DFT results

1. Ti2SnO6 [P-31m], substitutional Nb on the Ti site, in the growth limit that most favours this defect: r²SCAN with HSE06 band edges (remark: further charges may be stable) formation energy with Fermi level at valence band top (charge +1) -2.80 eV, formation energy with Fermi level at valence band top (charge 0) 0.67 eV
2. α-HfW2O8, substitutional Nb on the W site, Wyck. 4a, frac. coords. 0.85 0.85 0.85, most defect-favoring growth limit: r²SCAN with HSE06 band edges (remark: further charges may be stable) formation energy with Fermi level at valence band top (charge 0) 2.19 eV, formation energy with Fermi level at valence band top (charge -1) 3.67 eV
3. YSc2N3 [P-3m1], native N interstitial, in the growth limit that most favours this defect: r²SCAN with HSE06 band edges (remark: further charges may be stable) formation energy with Fermi level at valence band top (charge +3) 3.15 eV
4. Mg2Ge3O8 [C2/m], Mg vacancy, in the growth limit that most favours this defect: r²SCAN with HSE06 band edges formation energy with Fermi level at valence band top (charge +4) 2.28 eV, formation energy with Fermi level at valence band top (charge +2) 2.67 eV
5. NbO(AsO4) [P4/n], substitutional Ni on the Nb site, in the growth limit that most favours this defect: r²SCAN with HSE06 band edges (remark: further charges may be stable) formation energy with Fermi level at valence band top (charge +2) 1.97 eV, formation energy with Fermi level at valence band top (charge +1) 3.06 eV, formation energy with Fermi level at valence band top (charge 0) 4.46 eV, formation energy with Fermi level at valence band top (charge -1) 6.44 eV, formation energy with Fermi level at valence band top (charge -2) 9.10 eV
6. Li7NbO6 [R3], substitutional W on the Nb site, in the growth limit that most favours this defect: r²SCAN with HSE06 band edges (remark: The perfect crystal gains by a distortion that a defect or a carrier set off in another calculation, so it is probably unstable at 0 K, and these numbers are for the undistorted form) formation energy with Fermi level at valence band top (charge +1) -3.23 eV, formation energy with Fermi level at valence band top (charge 0) 0.81 eV, formation energy with Fermi level at valence band top (charge -1) 5.68 eV
7. GaAlN2 [P3m1], interstitial Al, in the growth that favours it most: r²SCAN with HSE06 band edges (remark: further charges may be stable) formation energy with Fermi level at valence band top (charge +2) 3.06 eV, formation energy with Fermi level at valence band top (charge +1) 5.28 eV
8. Ba4Zr3O10 [I4/mmm], substitutional Nb on the Zr site, Wyck. 2a, frac. coords. 0 0 0, most defect-favoring growth limit: r²SCAN with HSE06 band edges (remark: further charges may be stable) formation energy with Fermi level at valence band top (charge +1) -3.78 eV, formation energy with Fermi level at valence band top (charge -1) 4.90 eV, formation energy with Fermi level at valence band top (charge -2) 9.55 eV
9. rhombohedral LaOF [R-3m], F on O's site, in the growth that favours it most: r²SCAN with HSE06 band edges formation energy with Fermi level at valence band top (charge +1) -4.59 eV
10. orthorhombic antiperovskite Ca3AsN, substitutional vanadium on the Ca site, Wyckoff 4c, x = 0.01, y = 0.25, z = 0.04, in the chemical potential limit that most favors the defect: r²SCAN with HSE06 band edges formation energy with Fermi level at valence band top (charge +3) -0.43 eV, formation energy with Fermi level at valence band top (charge +2) -0.29 eV
11. Tb3WO6(BO3) [P63], W vacancy, in the growth limit that most favours this defect: r²SCAN with HSE06 band edges (remark: further charges may be stable) formation energy with Fermi level at valence band top (charge +4) 1.47 eV, formation energy with Fermi level at valence band top (charge +3) 2.10 eV, formation energy with Fermi level at valence band top (charge +2) 4.18 eV, formation energy with Fermi level at valence band top (charge +1) 5.67 eV, formation energy with Fermi level at valence band top (charge 0) 7.33 eV, formation energy with Fermi level at valence band top (charge -1) 9.21 eV
12. Ca2HfZrO6 [P21/c], substitutional Nb on the Zr site, in the growth limit that most favours this defect: r²SCAN with HSE06 band edges (remark: further charges may be stable) formation energy with Fermi level at valence band top (charge +1) -3.88 eV, formation energy with Fermi level at valence band top (charge 0) 0.66 eV, formation energy with Fermi level at valence band top (charge -1) 5.65 eV, formation energy with Fermi level at valence band top (charge -2) 11.21 eV, formation energy with Fermi level at valence band top (charge -3) 17.90 eV
13. α-quartz GeO2 [P3121], Tb on Ge's site, in the growth that favours it most: r²SCAN with HSE06 band edges (remark: further charges may be stable) formation energy with Fermi level at valence band top (charge +3) 0.27 eV, formation energy with Fermi level at valence band top (charge +2) 1.25 eV, formation energy with Fermi level at valence band top (charge +1) 2.59 eV, formation energy with Fermi level at valence band top (charge 0) 3.83 eV, formation energy with Fermi level at valence band top (charge -1) 6.18 eV
14. β-ZrNBr, substitutional vanadium on the Zr site, in the growth limit that most favours this defect: r²SCAN+rVV10 with HSE06 band edges formation energy with Fermi level at valence band top (charge +1) -0.08 eV
15. layered perovskite Ca3Ti2O7, substitutional Nb on the Ti site, in the growth limit that most favours this defect: r²SCAN with HSE06 band edges (remark: further charges may be stable) formation energy with Fermi level at valence band top (charge +1) -3.65 eV
16. BaBi2O4 [C2/m], Ni on Bi's site, site 4i at 0.43 0 0.74, in the growth that favours it most: r²SCAN+rVV10 with HSE06 band edges formation energy with Fermi level at valence band top (charge +1) 0.52 eV
17. BaTe [P63/mmc], substitutional I on the Te site, in the growth limit that most favours this defect: r²SCAN+rVV10 with HSE06 band edges formation energy with Fermi level at valence band top (charge +1) -1.78 eV, formation energy with Fermi level at valence band top (charge 0) 0.08 eV, formation energy with Fermi level at valence band top (charge -1) 2.11 eV
18. Sr6Sc2Al4O15 [C2], Sc-on-Al antisite defect, Wyckoff 4c, x = 0.19, y = 0.04, z = 0.76, in the chemical potential limit that most favors the defect: r²SCAN with HSE06 band edges (remark: further charges may be stable) formation energy with Fermi level at valence band top (charge 0) 0.91 eV
19. HfGe2O6 [C2/c], Ge-on-Hf antisite defect, in the growth limit that most favours this defect: r²SCAN with HSE06 band edges formation energy with Fermi level at valence band top (charge +1) -0.13 eV, formation energy with Fermi level at valence band top (charge 0) 0.95 eV, formation energy with Fermi level at valence band top (charge -1) 5.97 eV, formation energy with Fermi level at valence band top (charge -2) 10.78 eV
20. K2ZrGe2O7 [C2/c], substitutional Nb on the Zr site, in the growth limit that most favours this defect: r²SCAN with HSE06 band edges formation energy with Fermi level at valence band top (charge +1) -3.13 eV, formation energy with Fermi level at valence band top (charge 0) 1.20 eV, formation energy with Fermi level at valence band top (charge -1) 6.23 eV, formation energy with Fermi level at valence band top (charge -2) 11.74 eV, formation energy with Fermi level at valence band top (charge -3) 16.31 eV
21. BaMo3O10 [P21/c], substitutional La on the Ba site, in the growth limit that most favours this defect: r²SCAN with HSE06 band edges (remark: further charges may be stable) formation energy with Fermi level at valence band top (charge +1) -2.13 eV, formation energy with Fermi level at valence band top (charge 0) 1.08 eV
22. MgNH [P6/m], substitutional Mn on the Mg site, chemical potentials from equilibrium with the compound's decomposition products, position 6j, (x, y, z) = (0.07, 0.43, 0): r²SCAN with HSE06 band edges formation energy with Fermi level at valence band top (charge +3) -0.63 eV, formation energy with Fermi level at valence band top (charge +2) -0.99 eV, formation energy with Fermi level at valence band top (charge +1) -0.42 eV, formation energy with Fermi level at valence band top (charge 0) 1.10 eV
23. Hf3SnO8 [P2], substitutional F on the O site, Wyckoff site 2e at 0.28, 0.21, 0.82, growth conditions giving the lowest defect formation energy: r²SCAN with HSE06 band edges formation energy with Fermi level at valence band top (charge 0) 1.76 eV
24. ScTaO4 [Pnc2], native Sc interstitial, in the growth limit that most favours this defect: r²SCAN with HSE06 band edges (remark: further charges may be stable) formation energy with Fermi level at valence band top (charge +1) -0.24 eV
25. Rh2O3(II)-type Ga2O3, substitutional C on the O site, 8d site (0.15, 0.39, 0.4), growth conditions most favorable to the defect: r²SCAN with HSE06 band edges (remark: further charges may be stable) formation energy with Fermi level at valence band top (charge +2) -0.63 eV
26. La3CuO2S3 [Pnma], O-on-S antisite defect, Wyckoff 4c, x = 0.09, y = 0.25, z = 0.43, in the chemical potential limit that most favors the defect: r²SCAN with HSE06 band edges formation energy with Fermi level at valence band top (charge 0) 0.90 eV
27. two-layer pseudowollastonite (CaSiO3) [C2/c], native O interstitial, in the growth limit that most favours this defect: r²SCAN with HSE06 band edges formation energy with Fermi level at valence band top (charge +2) 1.07 eV
28. rhombohedral alite (Ca3SiO5), substitutional C on the O site, Wyckoff site 9b, x = 0.12, y = 0.88, z = 0.46, growth conditions minimizing the defect formation energy: r²SCAN with HSE06 band edges (remark: The perfect crystal gains by a distortion that a defect or a carrier set off in another calculation, so it is probably unstable at 0 K, and these numbers are for the undistorted form) formation energy with Fermi level at valence band top (charge +3) -1.28 eV, formation energy with Fermi level at valence band top (charge +2) -0.25 eV
29. ThNF [R-3m], F vacancy, in the growth limit that most favours this defect: r²SCAN with HSE06 band edges formation energy with Fermi level at valence band top (charge 0) 0.52 eV
30. Mg3MoN4 [Pmn21], interstitial Mo, in equilibrium with the phases into which the crystal would decompose: r²SCAN with HSE06 band edges (remark: further charges may be stable) formation energy with Fermi level at valence band top (charge +6) -1.84 eV, formation energy with Fermi level at valence band top (charge +5) -1.89 eV, formation energy with Fermi level at valence band top (charge +4) -1.91 eV, formation energy with Fermi level at valence band top (charge +3) -0.73 eV
31. ZnInGaO4 [Cmcm], Al on Zn's site, in the growth that favours it most: r²SCAN with HSE06 band edges (remark: further charges may be stable) formation energy with Fermi level at valence band top (charge 0) 0.66 eV
32. CuZn2AlS4 [I-42m], substitutional Dy on the Cu site, in the growth limit that most favours this defect: r²SCAN with HSE06 band edges (remark: further charges may be stable) formation energy with Fermi level at valence band top (charge +2) -0.09 eV, formation energy with Fermi level at valence band top (charge 0) 4.33 eV, formation energy with Fermi level at valence band top (charge -2) 10.56 eV